Simulation summary

Within Tersoff (force field), Ge5Si9 [#160] is found to have a wavenumber of the lowest-lying optical phonon at the Brillouin zone centre (negative if imaginary) of 50.80 1/cm.
Within PBEsol, LuAP (LuAlO3) [#167] is found to have a wavenumber of the lowest-lying optical phonon at the Brillouin zone centre (negative if imaginary) of -76.19 1/cm, a ⟨ε∞⟩ of 4.266, a n_avg (long-wavelength limit, mean over directions) of 2.065 and an optical birefringence (extraordinary minus ordinary) of -0.040. Measurements on LuAlO3 (Pnma) find a refractive index of 1.94 (single crystal, at 365 nm, Ce-activated).
In6GaTe6Se [R3m] was studied in PET-MAD-S 1.6 (machine-learned potential), where its wavenumber of the lowest-lying optical phonon at the Brillouin zone centre (negative if imaginary) equals 22.51 1/cm.
Within rigid-ion Morse (force field), Ti3SrBa2O9 [#38] (remark: doubtful) is found to have a wavenumber of the lowest-lying optical phonon at the Brillouin zone centre (negative if imaginary) of 91.31 1/cm.
AlAgCoIr [#216] was studied in PET-OMat-S (machine-learned potential), where its wavenumber of the lowest-lying optical phonon at the Brillouin zone centre (negative if imaginary) equals 128.6 1/cm.
Within SevenNet-l3i5 (machine-learned potential), InGaAsBi [#156] is found to have a wavenumber of the lowest-lying optical phonon at the Brillouin zone centre (negative if imaginary) of 40.73 1/cm.
L12 Rh3Ti was studied in PET-OMat-S (machine-learned potential), where its wavenumber of the lowest-lying optical phonon at the Brillouin zone centre (negative if imaginary) equals 161.5 1/cm.
Sc5YN6 [#47] was studied in MACE-MPA-0 (machine-learned potential), where its wavenumber of the lowest-lying optical phonon at the Brillouin zone centre (negative if imaginary) equals 136.9 1/cm.
Li3TlSe2 [#67] was studied in PET-OMat-S (machine-learned potential), where its wavenumber of the lowest-lying optical phonon at the Brillouin zone centre (negative if imaginary) equals -87.80 1/cm.
Within SevenNet-0 (machine-learned potential), Zr2ScKO6 [#38] is found to have a wavenumber of the lowest-lying optical phonon at the Brillouin zone centre (negative if imaginary) of -56.59 1/cm.
Within PET-OMat-S (machine-learned potential), AlCu2Ir [#160] is found to have a wavenumber of the lowest-lying optical phonon at the Brillouin zone centre (negative if imaginary) of 58.99 1/cm.
AlIn3O6 [#146] was studied in MACE-MPA-0 (machine-learned potential), where its wavenumber of the lowest-lying optical phonon at the Brillouin zone centre (negative if imaginary) equals 127.7 1/cm.
Si2GeSn [P-4m2] (-1% biaxial strain in the (001) plane) was studied in GFN1-xTB (tight binding), where its wavenumber of the lowest-lying optical phonon at the Brillouin zone centre (negative if imaginary) equals 31.74 1/cm.
zinc-blende AlAs [F-43m] (-0.5% biaxial strain in the (001) plane) was studied in CHGNet 0.3.0 (machine-learned potential), where its wavenumber of the lowest-lying optical phonon at the Brillouin zone centre (negative if imaginary) equals 182.1 1/cm.
Within PBEsol, BAlN2 [#5] is found to have a wavenumber of the lowest-lying optical phonon at the Brillouin zone centre (negative if imaginary) of 119.4 1/cm, a ⟨ε∞⟩ of 5.016 and a n_avg (long-wavelength limit, mean over directions) of 2.240.
Within PBEsol, a two-dimensional crystal of ZrHf2S2Se4 is found to have a wavenumber of the lowest-lying optical phonon at the Brillouin zone centre (negative if imaginary) of 50.50 1/cm.
titanium monosulfide (TiS) [#194] (+1.5% biaxial strain in the (0001) plane) was studied in PBE, where its wavenumber of the lowest-lying optical phonon at the Brillouin zone centre (negative if imaginary) equals 235.4 1/cm.
Within PBEsol, cadmium sulfide (CdS) [#194] (+2% uniaxial strain along [11-20]) is found to have a wavenumber of the lowest-lying optical phonon at the Brillouin zone centre (negative if imaginary) of 51.99 1/cm.
CrNb7N8 [#164] was studied in SevenNet-l3i5 (machine-learned potential), where its wavenumber of the lowest-lying optical phonon at the Brillouin zone centre (negative if imaginary) equals -230.6 1/cm.
Sn3Hf3N8 [#174] (on the lattice of Ge3Sn3N8) was studied in PET-OMAD-S (machine-learned potential), where its wavenumber of the lowest-lying optical phonon at the Brillouin zone centre (negative if imaginary) equals -235.0 1/cm.
Within MACE-MPA-0+D3(BJ) (machine-learned potential), Sb2GeO5 [Cmc21] is found to have a wavenumber of the lowest-lying optical phonon at the Brillouin zone centre (negative if imaginary) of 47.44 1/cm.
Ga3PAs2 [P3m1] (+1% biaxial strain in the (0001) plane) was studied in PET-MAD-S 1.6 (machine-learned potential), where its wavenumber of the lowest-lying optical phonon at the Brillouin zone centre (negative if imaginary) equals 58.67 1/cm.
Within PBEsol, potassium niobate (KNbO3) [#12] is found to have a wavenumber of the lowest-lying optical phonon at the Brillouin zone centre (negative if imaginary) of 27.38 1/cm.
ZnTe [P6422] (+0.75% biaxial strain in the (0001) plane) was studied in PBEsol, where its wavenumber of the lowest-lying optical phonon at the Brillouin zone centre (negative if imaginary) equals 52.20 1/cm.
In6NP3Sb2 [#156] was studied in MACE-MPA-0 (machine-learned potential), where its wavenumber of the lowest-lying optical phonon at the Brillouin zone centre (negative if imaginary) equals 20.08 1/cm.
Within rev-vdW-DF2, germanium carbide (GeC) [#194] (at 0.5 GPa) is found to have a wavenumber of the lowest-lying optical phonon at the Brillouin zone centre (negative if imaginary) of -27.92 1/cm.
Within PBEsol+D3(BJ), indium monotelluride (InTe) [#194] (-3.6% biaxial strain in the (0001) plane, other dimensions held) is found to have a wavenumber of the lowest-lying optical phonon at the Brillouin zone centre (negative if imaginary) of 23.11 1/cm.
Within PBE, KRbH2 [P4/mmm] is found to have a wavenumber of the lowest-lying optical phonon at the Brillouin zone centre (negative if imaginary) of 30.64 1/cm, a ⟨ε∞⟩ of 3.154, a n_avg (long-wavelength limit, mean over directions) of 1.776 and an optical birefringence (extraordinary minus ordinary) of -0.003.
Within PET-OMat-S (machine-learned potential), CrInO3 [#161] is found to have a wavenumber of the lowest-lying optical phonon at the Brillouin zone centre (negative if imaginary) of 141.3 1/cm.
bismuth oxyselenide (Bi2O2Se) [#139] (+0.8% biaxial strain in the (001) plane) was studied in PBEsol, where its wavenumber of the lowest-lying optical phonon at the Brillouin zone centre (negative if imaginary) equals 43.99 1/cm.
Ba3HfTi2O9 [Cm] was studied in MACE-MPA-0 (machine-learned potential), where its wavenumber of the lowest-lying optical phonon at the Brillouin zone centre (negative if imaginary) equals 94.90 1/cm.
Within PW91, Li2CuAs [Fm-3m] (on the lattice of Li2NaAs) is found to have a wavenumber of the lowest-lying optical phonon at the Brillouin zone centre (negative if imaginary) of -58.32 1/cm.